formula  space group  theory  result
orthorhombic MnFe3N4  No. 26  r2SCAN meta-GGA  maximum magnetic moment on an individual atom 3.25 Bohr magnetons; net magnetization 0.13 T; abs(P(EF)) 100 %
Ag2GaBSe4  I-4  HSE06 hybrid DFT  volume 22 Å³/atom
trigonal Cu2HfI6  No. 147  r2SCAN+rVV10  volume 34 Å³/atom
monoclinic Rb2CaHgF6  No. 14  r2SCAN meta-GGA  calculated bandgap energy 4.0 eV